DFT results

WAlYO$_6$ in P$\bar{3}$1c, trigonal; HSE06 hybrid DFT; computed minimum vertical gap between the valence and conduction bands: 4.67 eV; computed electronic band gap E$_g$ with SOC included: 4.54 eV; computed smallest same-k valence-to-conduction gap with SOC: 4.55 eV
VBaKO$_4$ in Pnma, orthorhombic; r2SCAN meta-GGA; computed minimum vertical gap between the valence and conduction bands: 4.41 eV
Fe$_3$B$_7$O$_{13}$F boracite; HSE06 hybrid DFT; computed minimum vertical gap between the valence and conduction bands: 4.12 eV
NaNi(SO4)2 in P-3; HSE06 hybrid DFT; computed minimum vertical gap between the valence and conduction bands: 1.24 eV
SnCrO$_4$ in C2/m, monoclinic; HSE06 hybrid DFT; computed minimum vertical gap between the valence and conduction bands: 1.91 eV; computed electronic band gap E$_g$ with SOC included: 1.91 eV
Sm$_2$SiO$_4$Se in Pbcm, orthorhombic; HSE06 hybrid DFT (remark: 4f levels left out); computed minimum vertical gap between the valence and conduction bands: 3.69 eV
Mo$_2$Y$_5$O$_{12}$ in C2, monoclinic; GW (G0W0 from HSE06); computed minimum vertical gap between the valence and conduction bands: 1.89 eV; computed electronic band gap E$_g$ with SOC included: 1.89 eV; abs(E$_{VBM}$↑ − E$_{VBM}$↓): 1.25 eV; energy separation between the spin-up and spin-down conduction band minima: 0.15 eV; quasiparticle weight at the valence band maximum: 0.78; Z factor at the conduction band edge: 0.78
C$_7$H$_8$N$_4$ in P2$_1$2$_1$2, orthorhombic; HSE06 hybrid DFT; computed minimum vertical gap between the valence and conduction bands: 5.63 eV; computed electronic band gap E$_g$ with SOC included: 5.52 eV
C24H20AlCl4P in I-4; HSE06 hybrid DFT; computed minimum vertical gap between the valence and conduction bands: 4.99 eV; computed electronic band gap E$_g$ with SOC included: 4.89 eV
C11H19N3O6 in P-1; r²SCAN+rVV10; computed minimum vertical gap between the valence and conduction bands: 3.46 eV
NpPbLi$_2$O$_6$ in R3, rhombohedral; r2SCAN meta-GGA; computed minimum vertical gap between the valence and conduction bands: 1.18 eV; computed electronic band gap E$_g$ with SOC included: 1.10 eV
Cu$_3$P$_4$O$_{14}$ in P$\bar{1}$, triclinic; HSE06 hybrid DFT; computed minimum vertical gap between the valence and conduction bands: 1.87 eV
BaTiF6 in R-3; HSE06 hybrid DFT; computed minimum vertical gap between the valence and conduction bands: 7.24 eV; computed electronic band gap E$_g$ with SOC included: 7.19 eV
LiPbYF6 in P-31c; r2SCAN meta-GGA; computed minimum vertical gap between the valence and conduction bands: 5.88 eV; computed electronic band gap E$_g$ with SOC included: 5.22 eV
CmSiBO$_5$ in P3$_1$, trigonal; HSE06 hybrid DFT; computed minimum vertical gap between the valence and conduction bands: 6.63 eV; computed electronic band gap E$_g$ with SOC included: 5.96 eV
SrVO3 in Cmcm; HSE06 hybrid DFT; computed minimum vertical gap between the valence and conduction bands: 3.61 eV
Na6PbI8 in Fm-3m; HSE06 hybrid DFT; computed minimum vertical gap between the valence and conduction bands: 4.16 eV; computed electronic band gap E$_g$ with SOC included: 3.24 eV; computed smallest same-k valence-to-conduction gap with SOC: 3.55 eV
Sr2Si2Se5 in P21/c; HSE06 hybrid DFT; computed minimum vertical gap between the valence and conduction bands: 3.01 eV; computed electronic band gap E$_g$ with SOC included: 2.83 eV
Ta$_3$SeCl$_7$ in P3m1, trigonal; HSE06 hybrid DFT; computed minimum vertical gap between the valence and conduction bands: 1.64 eV; computed electronic band gap E$_g$ with SOC included: 1.65 eV; computed smallest same-k valence-to-conduction gap with SOC: 1.65 eV
C$_4$H$_5$N$_5$O$_4$ in Pc, monoclinic; HSE06 hybrid DFT; computed minimum vertical gap between the valence and conduction bands: 2.47 eV; computed electronic band gap E$_g$ with SOC included: 2.45 eV
PaTl$_2$SbO$_6$ in Fm$\bar{3}$m, cubic; HSE06 hybrid DFT; computed minimum vertical gap between the valence and conduction bands: 3.18 eV; computed electronic band gap E$_g$ with SOC included: 3.05 eV; computed smallest same-k valence-to-conduction gap with SOC: 3.09 eV
Ga$_2$O$_3$ in P6$_3$/mmc, hexagonal; HSE06 hybrid DFT; computed minimum vertical gap between the valence and conduction bands: 3.94 eV; computed electronic band gap E$_g$ with SOC included: 3.94 eV [experiment: Ga2O3 (β, C2/m): smallest direct gap 4.9 eV (ARPES), band gap 5.0 eV]
KAg2CuSe2 in C2/m; HSE06 hybrid DFT; computed minimum vertical gap between the valence and conduction bands: 0.75 eV; computed electronic band gap E$_g$ with SOC included: 0.65 eV; computed smallest same-k valence-to-conduction gap with SOC: 0.72 eV
cubic perovskite EuCsF$_3$; HSE06 hybrid DFT; computed minimum vertical gap between the valence and conduction bands: 1.79 eV